Computed values

pristine (001) facet of m-HfO2, surface O atom (bonded to 2 Hf, and to C of the adsorbate; 0.2 Å above the adsorbate-free surface's top heavy atom) beside intact adsorbed CO, coverage 0.95 per nm² by r²SCAN ΔSCF on r²SCAN+rVV10 geometries (remark: its lab check passed, but had no case like this; the surface is metastable, as it has a lower form; a bond of the surface opens) => BE(O 1s) relative to E_vac of the surface prior to adsorption (single-line experimental calibration) 537.89 eV, O 1s relative binding energy (substrate line set to zero) 1.84 eV, O 1s core-level shift excluding final-state screening, relative to the same line of the substrate 1.31 eV, O 1s XPS shift due to final-state effects, measured from the substrate's own peak 0.53 eV